DFT results

| formula | space group | system | method | remark | result |
|---|---|---|---|---|---|
| V_O containing one H in amorphous In_1Ga_1Mg_1O_x | - | 0 charge state, H–Ga and H–In bond lengths 1.61 and 2.15 Å, shortest H···O distance 2.73 Å | r²SCAN | a learned potential made the glass | q_Bader(H) -0.46 e |
| gallium arsenide GaAs | F-43m | cleavage through a sheet of interstitial H in the (110) plane, H sheet, 4.4 per nm² or 1 per primitive cell of the plane, charge-balanced cell, cut between atomic planes 2.00 Å apart, Ga and As outermost on either side, H still inside the crystal prior to cleavage | r²SCAN | the guests' form in the crystal is probably only metastable | net Bader charge of hydrogen -0.22 e; minimum H-As distance 1.704 Å; length increase ΔL perpendicular to the sheet 0.52 Å |